Calculated properties

| crystal | space group | system | method | remark | result |
|---|---|---|---|---|---|
| alpha-Al2O3 | - | vacancy–Zn defect pair (V_Al–Zn_Al), charge -1, spin 3/2, about C1 symmetry, nucleus: O with 3 Al at 1.82 to 2.01 Å and 1 Zn at 2.13 Å, 5.6 Å from the atom with the most spin | HSE06 | the ground state is unsure | principal ¹⁷O hyperfine value (smallest in size) -2.60 MHz; principal ¹⁷O hyperfine value (middle in size) -2.70 MHz; principal ¹⁷O hyperfine value (largest in size) -20.0 MHz; core-polarization part of the isotropic ¹⁷O hyperfine coupling 4.72 MHz |
| GaN | - | Si–Mn defect pair (Si_Ga–Mn_Ga), charge 0, spin 5/2, about Cs symmetry, nucleus: Ga with 4 N at 1.90 to 1.96 Å, 3.19 Å from the atom with the most spin, mean of 2 alike | HSE06 | - | quadrupole coupling eQVzz/h of ⁶⁹Ga -11.3 MHz; field-gradient asymmetry η 0.37; net spin on the atom (in its Voronoi cell) 0.010 electrons; net s spin on the atom (in its PAW sphere) 0.002 electrons; net p spin on the atom (in its PAW sphere) 0.003 electrons; net d spin on the atom (in its PAW sphere) 0.003 electrons |
| AlTa2C | P63/mmc, hexagonal | vacancy-assisted Nb migration, Al-site substitutional–vacancy pair, vacancy also on the Al site | r²SCAN | not checked against measurements; activation energies built on it missed their lab check | migration barrier (within the (001) plane) 1.34 eV; top of the highest hop in which the guest moves (above the lowest guest-vacancy pair) 1.34 eV |
| short-circuited TaN(111)/Pca2_1-Hf0.5Zr0.5O2(001)/TaN(111) heterostructure with each electrode terminated by its Ta plane | - | 8 cation planes thick, ordered alloy, rock-salt TaN strained to fit the film, abrupt single-domain model, polarization counted from cubic fluorite, with 1/2 O removed for each outermost cation at its top interface | PBEsol on r2SCAN+rVV10 geometries | not checked against measurements; an electrode reconstructed; such voltages were far off in lab checks, mostly with the wrong sign | built-in voltage (top electron barrier minus bottom, at zero displacement field) -0.41 V |
| Si2H6(a) → SiH3SiH2(a) + H(a) on Si-terminated NiSi2(111) predosed to a coverage of 15.6 Ni atoms/nm² | - | 1.15 nm² surface supercell | harmonic transition-state theory on rev-vdW-DF2 | this method missed its lab check on clean surfaces' barriers; the surface itself rearranges; an adsorbate has partly split | log10 of the forward rate constant in s⁻¹ (200 °C) 8.3; log10 of the forward rate constant in s⁻¹ (300 °C) 9.3; log10 of the forward rate constant in s⁻¹ (400 °C) 9.9 |
| amorphous InGaO_x (In/Ga = 1/1) | - | O atom (bonded to 1 In and 2 Ga; 3.20 Å from the defect) at an O vacancy (charge +2; the missing O was bonded to 1 In and 2 Ga; nearest metals Ga at 2.1 Å, In at 2.3 Å, Ga at 2.4 Å, Ga at 3.0 Å and In at 3.5 Å) | HSE06 on r2SCAN geometries | such values missed their lab check; a learned potential made the glass | quadrupole coupling C_Q of ¹⁷O 5.27 MHz |
| InAlP2, P-4m2 phase, with 3.12% of P replaced by Ge (6.8 × 10^20 cm^-3) | - | ordered alloy, periodically repeated neutral dopants, lattice constants fixed at the undoped r2SCAN values, no SOC | LAK on r2SCAN geometries | not checked against measurements | energy of the conduction valley at 0.21 of the way from Γ to Z relative to the band edge (undoped host) 0.137 eV; change on doping in the energy of the conduction valley at 0.21 of the way from Γ to Z relative to the band edge -0.001 eV; energy of the conduction valley at R relative to the band edge (undoped host) 0.323 eV; change on doping in the energy of the conduction valley at R relative to the band edge -0.002 eV |
| alpha-Ti | P63/mmc, hexagonal | Ta-vacancy complex (V_Ti–Ta_Ti), lowest-energy structure on the migration pathway | RPBE | a rival form or path lies close; the same calculation in PBEsol missed its lab check | relaxation volume -5.8 Å³ |
| individual Na atom on the (0001) surface of Ru | - | - | transition-state theory on RPBE with r2SCAN+rVV10's prefactor | the same calculation in r2SCAN+rVV10 missed its lab check on barriers; only a scale, as the barrier is under 3 kT | rate per path of hopping in the easiest direction (25 °C) 5.8e+11 s⁻¹; rate per path of hopping in the easiest direction (100 °C) 6.3e+11 s⁻¹; rate per path of hopping in the easiest direction (250 °C) 6.9e+11 s⁻¹; rate per path of hopping in the easiest direction (400 °C) 7.2e+11 s⁻¹ |
| amorphous InZnO_x (In/Zn = 2/1) | - | In atom (bonded to 5 O; to 6 O without the defect; 2.83 Å from the defect) at interstitial H (charge +1; as a hydroxyl; nearest metals Zn at 2.4 Å, In at 2.6 Å, In at 2.8 Å, In at 2.9 Å and In at 3.0 Å) | r²SCAN | such values missed their lab check, which had only other elements; a learned potential made the glass; the structure isn't a minimum in HSE06 | quadrupole coupling C_Q of ¹¹⁵In -62 MHz; field-gradient asymmetry η 0.59 |
| HfO2(-111) (monoclinic, fluorinated, F coverage 18.3 nm⁻²) | - | C atom (bonded to 2 H, O and C; C-O 1.47 Å, C-C 1.50 Å; one of 3 alike) of intact adsorbed Si(OEt)4, surface coverage 0.76 nm⁻² | HSE06 ΔSCF on r2SCAN+rVV10 geometries | its lab check passed, but had no case like this; the surface is metastable, as it has a lower form; a bond of the surface opens | core-level C 1s binding energy (from the vacuum level of the adsorbate-free surface, calibrated to one measured line) 293.61 eV |
| amorphous InZnO_x (In/Zn = 5/1) | - | Zn atom (bonded to 4 O; 2.98 Å from the defect) at interstitial H (charge -1; as H on metal; nearest metals In at 1.9 Å, In at 2.0 Å, In at 2.8 Å, Zn at 3.0 Å and In at 3.2 Å) | r²SCAN | such values missed their lab check; a learned potential made the glass; usually not the lowest form at this charge; includes a lasting rearrangement of the glass | quadrupole coupling C_Q of ⁶⁷Zn -21.0 MHz; field-gradient asymmetry η 0.69 |
| gaseous Mo(MeCp)(CO)2 | - | name: dicarbonyl(methylcyclopentadienyl)molybdenum | binary-encounter-Bethe (BEB) theory on G0W0 levels//ωB97X-D3(BJ) | not checked against measurements | peak total electron-impact ionization cross section 27.8 Å²; electron energy at the peak of the ionization cross section 74 eV |
| clean mixed-dimer 2×4 reconstruction of InP(001) | - | reaction As(CH3)3(g) → As(CH3)2* + CH3* (dissociative adsorption; As(CH3)2 goes to the P atom and CH3 to the In atom) at the two atoms of one dimer (bare In and bare P), 2.77 nm² surface cell | RPBE//r2SCAN+rVV10 | r2SCAN+rVV10 missed its lab check on barriers | activation barrier (from the adsorbed state) 2.14 eV; transition-state energy (relative to the separated reactants) 1.79 eV; reverse barrier 1.93 eV |
| N vacancy near the interface of SiO2 on Si3N4 (model 2) | - | at a depth of 4.9 Å in amorphous Si3N4 from interface 2, 3-fold coordinated by Si | HSE06 | one site in one model; this method missed its lab check; includes rebonding | mass-weighted displacement ΔQ between the charge states (+1/-1) 7.1 amu^½ Å |
| metal-ferroelectric-metal stack of (111)-oriented Pca2_1 Hf0.5Zr0.5O2 and Ir(111) electrodes at zero bias | - | 6 cation planes thick, ordered alloy, fcc Ir strained to fit the film, abrupt single-domain model, polarization counted from cubic fluorite, with 1/2 O removed and 1/2 F added for each outermost cation at its top interface, polarized toward the top interface | r2SCAN+rVV10 | not checked against measurements | shift of the top interface's electron barrier from the stoichiometric interface's -0.22 eV |
| rearranged form of fluorinated wurtzite ZnO(10-10), with F | - | recoil ejection of Zn from the surface, Zn launched straight out along the surface normal, 4×Zn-F + 1×Zn-O bonds, 1.34 Å under the highest atom, A = 1.34 nm², T = 0 K | r²SCAN | on a coarse k-mesh that may miss the band edges | computed band gap of the slab (before the kick) 1.81 eV |
| amorphous GaZnO_x (Ga/Zn = 1/1) | - | Zn atom (bonded to 4 O at 1.88 to 2.05 Å), undefected host, quenched structure no. 3 | r2SCAN with semicore states | such values missed their lab check; a learned potential made the glass | quadrupole coupling C_Q of ⁶⁷Zn 17.1 MHz |
| pristine (0001) facet of hexagonal-phase La2O3 | - | O atom (bonded to H and C, and to 2 La of the surface) of intact adsorbed HCOOH, surface coverage 0.83 nm⁻² | HSE06 ΔSCF on r2SCAN+rVV10 geometries | not checked against measurements; at best metastable, as a reacted form is lower; a bond of the surface opens; a little less sure, as it converged slowly | core-level O 1s binding-energy shift (relative to O bonded to H and C in gaseous HCOOH) -3.74 eV |
| vapor-phase abstraction reaction of Nb(CH3O)5 with oxygen atoms producing Nb(CH3O)4(HCHO) and OH | - | - | transition-state theory with Eckart tunneling on r2SCAN-D4//ωB97X-D3(BJ) | not checked against measurements; overstated, as the saddle lies below the reactants | log10 of the rate constant in cm³ molecule⁻¹ s⁻¹ (100 °C, high-pressure limit) -9.2; log10 of the rate constant in cm³ molecule⁻¹ s⁻¹ (200 °C, high-pressure limit) -9.2; log10 of the rate constant in cm³ molecule⁻¹ s⁻¹ (300 °C, high-pressure limit) -9.2; log10 of the rate constant in cm³ molecule⁻¹ s⁻¹ (400 °C, high-pressure limit) -9.1 |
| gaseous CuCl(OH) | - | name: chloro(hydroxo)copper | G0W0@ωB97X-D3(BJ)//ωB97X-D3(BJ) | not checked against measurements | binding energy of occupied level 7 (counted from the highest, with levels of like energy grouped) 12.4 eV; binding energy of occupied level 8 (counted from the highest, with levels of like energy grouped) 12.5 eV; binding energy of occupied level 9 (counted from the highest, with levels of like energy grouped) 12.7 eV; binding energy of occupied level 10 (counted from the highest, with levels of like energy grouped) 12.7 eV; binding energy of occupied level 11 (counted from the highest, with levels of like energy grouped) 13.3 eV; binding energy of occupied level 12 (counted from the highest, with levels of like energy grouped) 13.5 eV |
| amorphous InGaO_x (In/Ga = 3/1) | - | In atom (bonded to 5 O; 3.08 Å from the defect) at interstitial H (charge -1; as a hydroxyl; nearest metals Ga at 2.3 Å, In at 2.7 Å, In at 2.8 Å, In at 2.9 Å and In at 3.1 Å) | LAK on r2SCAN geometries | such values missed their lab check, which had only other elements; a learned potential made the glass; metals trap two of the electrons, and in HSE06 such forms are almost never as stable as charge +1; includes a lasting rearrangement of the glass | quadrupole coupling C_Q of ¹¹⁵In -312 MHz |
| SrO-terminated (001) surface of tetragonal SrTiO3, bare before adsorbing 7.4 HBr per nm² | - | removal of one surface atom as SrBr2(g), surface unit cell of 1.21 nm² | RPBE//r2SCAN+rVV10 | not checked against measurements; a rebuilt layer, which a real surface needn't reach; an upper bound | removal energy (at the easiest site found, with any ligands taken from the surface) 2.34 eV |
| B2H6 adsorbed at the bare (110) facet of In0.5Ga0.5As | - | adsorbed without dissociation, 0.69/nm² | ωB97M-V//r2SCAN+rVV10 | the same calculation in r2SCAN+rVV10 missed its lab check; the alloy is an ordered stand-in | adsorption energy (negative if bound) -0.40 eV |